According to ωB97X-D3(BJ), gaseous ClCN⁺ (doublet, cation of: cyanogen chloride) has a d(C–Cl) of 1.557 Å, a d(C–N) of 1.200 Å and a θ_Cl-C-N of 180 degrees.

According to r²SCAN ΔSCF on r²SCAN+rVV10 geometries, a surface Ru atom (bonded to 9 Ru, and to 2 C of the adsorbate; level with the adsorbate-free surface's top heavy atom; one of 2 alike) beside intact adsorbed pyridine on bare (0001)-oriented ruthenium surface (areal coverage of 0.99 per square nanometer) (remark: its lab check passed, but had no case like this) has a Ru 3d5/2 binding energy (referenced to the Fermi level, calibrated to one measured line) of 279.73 eV, a Ru 3d5/2 binding energy shift relative to the substrate peak of -0.27 eV, a Ru 3d5/2 XPS shift due to initial-state effects, measured from the substrate's own peak of -0.26 eV and a core-hole screening contribution to the Ru 3d5/2 BE shift relative to the substrate signal of -0.01 eV.

According to ωB97X-D3(BJ), gaseous GeH3Me (name: methylgermane) has a zero-point energy of 1.635 eV, a lowest vibrational frequency in the harmonic approximation of 169 cm⁻¹ and an ω_max (harmonic) of 3163 cm⁻¹.

At the RPBE ΔSCF on r²SCAN+rVV10 geometries level, a C atom (bonded to 3 H and Si; one of 3 alike) of intact adsorbed SiHMe3 on Mo(110) surface with a 1/2 ML (2×1) oxygen overlayer in threefold sites (areal coverage of 0.89 per square nanometer) (remark: its lab check passed, but had no case like this; at best metastable, as a reacted form is lower; the hole is probably overscreened in this small cell) shows a C 1s binding energy (referenced to the Fermi level, calibrated to one measured line) of 284.33 eV.

At the ωB97M-V//ωB97X-D3(BJ) level, the gas-phase dissociation ZnEt(CF3) → Zn(CF3) + C2H5 (remark: not checked against measurements) shows a bond cleavage energy at 0 K of 2.91 eV.

According to ωB97M-V/SMD//B3LYP-D4 with no outer waters, aqueous [Ce(C2HO4)(H2O)7]²⁺ (capped square antiprismatic, doublet, ligand bound by 2 carboxyl O, protonated at carboxyl O; ligand, in any protonation state: oxalate) has an IAO net charge q(Ce) of 1.48 e, an intrinsic atomic orbital charge on the oxalate ligand of -0.62 e, an average net charge per water ligand from IAO population analysis of 0.16 e, an IAO charge on the most positive H of 0.439 e and a Ce atomic spin density of 1.01.

According to transition-state theory on r²SCAN-D4//PBE0-D3(BJ), the gas-phase reaction GaMe3 + NH3 → GaMe2(NH2) + CH4 (remark: not checked against measurements; the barrier from the reactants' complex may be much higher) has a base-10 logarithm of the per-molecule reaction rate in s⁻¹ at 200 °C and p(co-reactant) = 100 Pa of -3.6, a base-10 logarithm of the per-molecule reaction rate in s⁻¹ at 300 °C and p(co-reactant) = 100 Pa of -2.5 and a base-10 logarithm of the per-molecule reaction rate in s⁻¹ at 400 °C and p(co-reactant) = 100 Pa of -1.6.

At the PBE0-D3(BJ)/SMD//B3LYP-D4 level, the attack of aqueous F⁻, accompanied by NH4⁺, that breaks the Si–Si bond of the Si cluster model SiH(SiH3)2-SiH3 (associative route in 1 M pre-associated etchant with 3 extra explicit solvent waters) (remark: this method missed its lab check) shows a Gibbs energy of activation at 25 °C taken as the largest increase from the reactants or any preceding minimum of 132.3 kJ mol⁻¹ and a log₁₀(k_TST/s⁻¹) per bond (25 °C, [preassociated etchant] = 1 M) of -10.4.

At the r²SCAN+rVV10//rev-vdW-DF2 level, Al(Me-amd)(CH3) adsorbed on Cu(111) (Me-amd: N,N'-dimethylacetamidinate) (remark: the same calculation in rev-vdW-DF2 missed its lab check) shows a formation energy ΔEf with respect to solid aluminum and gaseous CH4, NH3 and H2 of 3.11 eV.

At the DFT-r2SCAN level, a phosphorus-for-oxygen substitution in magnesium monoxide (net spin moment: 1 μB for charge 0, 0 μB for charge -1) (remark: the carrier changes its orbital on the way; such barriers missed their lab check, and real ones can be far lower) shows a classical barrier to electron trapping by the defect in charge state 0, from configuration-coordinate curves of 1.06 eV, a Marcus-theory energy barrier to electron capture, initial charge 0 of 1.13 eV and a Marcus hole-capture barrier, q = -1 of 0.51 eV.

At the ωB97X-D3(BJ) level, gaseous MoO2(HCOO)F shows a dipole moment of 3.59 D.

According to transition-state theory on HSE06-D3(BJ)//r²SCAN+rVV10, the reaction [C2H2N3]* + HfCl4 → Cl* + [C2H2N3]HfCl3 at a full inhibitor layer of 1,2,4-triazole (bound by triazole + OH* → C2H2N3* + H2O; 3.4 per nm²), less one molecule per cell, on non-crystalline SiO2 with 4.1 surface OH groups per square nanometer (1.45 nm² periodic slab, gas held at 10 Pa) (remark: not checked against measurements; one patch of a glass that a learned potential made; the slab has a lower form; with estimated vibrations) has a base-10 logarithm of the per-site net rate in s⁻¹ at 150 °C, assuming no competing reactions of -6.2, a base-10 logarithm of the per-site net rate in s⁻¹ at 250 °C, assuming no competing reactions of -2.6 and a base-10 logarithm of the per-site net rate in s⁻¹ at 350 °C, assuming no competing reactions of -1.0.

According to ωB97M-V//ωB97X-D3(BJ), the gas-phase abstraction Ru(EtCp)2 + H → Ru(cyclo[C(CHCH3)CHCHCHCH])(EtCp) + H2 (remark: this method missed its lab check on transition metals' reaction enthalpies) has a ΔH of reaction at 298 K of -52.3 kJ mol⁻¹, a Gibbs free energy of reaction at 100 °C and 1 bar of -65.2 kJ mol⁻¹, a Gibbs free energy of reaction at 200 °C and 1 bar of -68.7 kJ mol⁻¹, a Gibbs free energy of reaction at 300 °C and 1 bar of -72.4 kJ mol⁻¹ and a Gibbs free energy of reaction at 400 °C and 1 bar of -76.1 kJ mol⁻¹.

At the r²SCAN+rVV10 level, WOCl4 adsorbed on bare Ge(100), with buckled dimers (p(2×2)) (coverage 0.78 per nm², intact) (remark: at best metastable, as a reacted form is lower in r2SCAN+rVV10) shows a shortest W_ads–Ge_surf bond distance of 2.59 Å, a shortest Cl_ads–Ge_surf bond distance of 2.35 Å, a largest adsorption-induced change in W-Cl bond length of 0.323 Å and a largest adsorption-induced change in W-O bond length of 0.032 Å.

According to transition-state theory on r²SCAN+rVV10, the reaction Si-Si + NH3 → Si-NH2 + H-Si of one molecule with one Si-Si bond in SiOₓ (amorphous, x = 1.5, cell formula Si44O66) (selected typical bond: 2.33 Å, target Si coordination: 3 O and 1 Si, leaving Si coordination: 1 O and 3 Si, angles to the bond at the leaving atom: 104°, 108°, 114°) (remark: not checked against measurements; the glass is a bond-switching model; other bonds change too; may be several orders of magnitude too high; the highest of 2 saddles; includes the molecule's move from another atom, where it may react more easily; no tunnelling or back reaction) has a log₁₀ of the elementary-step rate constant in s⁻¹ once the molecule has reached the bond, at 25 °C of -29.7.

According to DFT-r2SCAN, layered hexagonal (held flat) GaN with Lu on 16.7% of the cation sites (clamped to the wurtzite phase's (0001) plane at +3% biaxial strain, one quasi-random Ga40Lu8N48 cell) (remark: not checked against measurements) has a relative energy with respect to the wurtzite film of 321.5 meV per formula unit.

At the DFT-HSE06 level, PdBa2P3 (P21/c) (r2SCAN-optimized geometry with lattice parameters a < b < c) (remark: without dispersion, so weakly bound layers or chains may lie too far apart) shows a product of bulk resistivity and electron mean free path ρ0λ (constant λ, conductivity averaged over directions) of 50.5 ×10⁻¹⁶ Ω m².

According to ωB97M-V/SMD//B3LYP-D4, aqueous hydrolysis of the silicon–nitrogen bond by H2O in silicon nitride modeled as the Si(NH2)(OH)2-NH2 cluster (associative pathway in pure water, 3 extra explicit H2O) (remark: this method missed its lab check; the change with temperature is unreliable; ωB97M-V's Si-N barriers are far below those from measured etch rates) has a Gibbs energy of activation at 80 °C taken as the largest increase from the reactants or any preceding minimum of 66.7 kJ mol⁻¹, a log₁₀(k_TST/s⁻¹) per bond (pure H₂O, 80 °C) of 3.0, a Gibbs energy of activation at 160 °C taken as the largest increase from the reactants or any preceding minimum of 81.1 kJ mol⁻¹ and a log₁₀(k_TST/s⁻¹) per bond (pure H₂O, 160 °C) of 3.2.

At the DFT-r2SCAN level, an O atom (bonded to 2 In, 1 Ga and 1 Zn; to 2 In and 1 Ga without the defect; 3.14 Å from the defect) at an O vacancy (charge +2; the missing O was bonded to 1 Ga and 2 Zn; nearest metals Ga at 2.0 Å, Ga at 3.0 Å, Zn at 3.0 Å, Zn at 3.0 Å and Ga at 3.1 Å) in amorphous InGaZnO4 (cooled at 270 K/ps) (remark: not checked against measurements; a learned potential made the glass; includes a lasting rearrangement of the glass; without the cell's charged background, about 0.2 eV higher per unit of positive charge; with the core hole its sign may differ) shows an initial-state ΔBE(O 1s) vs. the O mean in the defect-free film of 0.47 eV and an initial-state O 1s core-level binding energy shift relative to the same atom in the defect-free structure of 0.21 eV.

At the r²SCAN+rVV10 level, a (110) SrTiO3/CaZrO3 perovskite SL (1 and 1 cation planes in turn, stress-free, space group Ccc2) (remark: not checked against measurements) shows an effective coordination number (ECoN) of Ca of 6.1, a maximum displacement of calcium atoms from their ideal sites of 0.59 Å, a mean bond distance around Zr of 2.084 Å, a minimum first-shell bond length R_min of Zr of 2.039 Å, an effective coordination number (ECoN) of Zr of 5.9 and a maximum displacement of zirconium atoms from their ideal sites of 0.12 Å.

According to RPBE//r²SCAN+rVV10, the reaction OH(surface) + 1/2 Cl2(g) → Cl(surface) + 1/2 O2(g) + 1/2 H2(g) on hydroxylated (010) face of beta-Ga2O3, originally bearing 5.8 terminal and 5.8 bridging OH per square nanometer, of which 2.9 per square nanometer are replaced by chlorine (1.37 nm^2 surface supercell) (remark: not checked against measurements) has an integral reaction energy at this coverage, averaged from zero coverage of 0.94 eV.

According to r²SCAN+rVV10, manganese-doped Hf0.5Zr0.5O2, antipolar orthorhombic phase (Pbca), 3.12% of cation sites doped, 1.56% of oxygen sites vacant as compensation (0 GPa, Zr16Hf15MnO63 quasirandom supercell, single configuration) has a Mn effective coordination number of 5.9, a mean bond length around Mn of 2.183 Å, a Hf effective coordination number of 6.7, a mean bond length around Hf of 2.127 Å, a Zr effective coordination number of 6.8 and a mean bond length around Zr of 2.148 Å.

At the LAK ΔSCF on r²SCAN geometries level, an In atom (neighbours O at 2.03, 2.04 and 2.09 Å; H at 1.75 Å; nearest metal Zn at 3.21 Å; 1.75 Å from the defect) at interstitial H (charge -1; as H on metal; nearest metals In at 1.7 Å, In at 2.1 Å, Zn at 2.5 Å, In at 3.2 Å and In at 3.4 Å) in non-crystalline In–Ga–Zn oxide with [In]:[Ga]:[Zn] = 2:1:1 (remark: not checked against measurements; a learned potential made the glass; usually not the lowest form at this charge; includes a lasting rearrangement of the glass; without the cell's charged background, about 0.2 eV higher per unit of positive charge) shows an In 3d BE shift vs. mean In BE of the defect-free film of 0.12 eV.

At the DFT-r2SCAN level, D022 Al3Hf(112) with one adsorbed F atom per cell (surface area per cell: 116 Å²) (remark: not checked against measurements) shows a share of surface-reflected electrons that conserve k∥ of 0.67 and a R_inter (fraction of electrons reflected into another band) of 0.23.